reaction Rh(C2H4)2(acac)* → Rh(CH3C(O)CHC(CH2)O)(C2H4)2* + H* on Rh(111) precovered with 10.2 Si per nm², 1.57 nm² cell, acac: acetylacetonate by r2SCAN+rVV10//rev-vdW-DF2 (remark: the same calculation in rev-vdW-DF2 missed its lab check on clean surfaces' barriers; the surface itself rearranges; the slab's lower magnetic state isn't used) -> saddle-point energy with respect to the gaseous reactant -3.17 eV
MoI4* → MoI3* + I* on Mo(110) precovered with 10.7 NH/nm², 1.12 nm² of surface per periodic cell by RPBE//rev-vdW-DF2 (remark: the barrier may be far too high, as the path may not begin at the reactant's lowest pose; the layer rearranges into a higher form than its reference, and a lower one may exist) -> saddle-point energy with respect to the gaseous reactant -0.01 eV
reaction HCOOH* → HCO* + OH* on Ru(0001) precovered with 1.3 dmpd per nm², 1.59 nm² cell, dmpd: 2,4-dimethylpentadienyl by r2SCAN+rVV10//rev-vdW-DF2 (remark: the same calculation in rev-vdW-DF2 missed its lab check on clean surfaces' barriers; any barrier to entering the layer is left out) -> saddle-point energy with respect to the gaseous reactant -0.74 eV
HCOOH* → COOH* + H* on Co(0001) by optB88-vdW//rev-vdW-DF2 (remark: the same calculation in rev-vdW-DF2 missed its lab check; the barrier may be far too high, as the path may not begin at the reactant's lowest pose; the saddle is mainly another motion than the bond's breaking) -> saddle-point energy with respect to the gaseous reactant -0.25 eV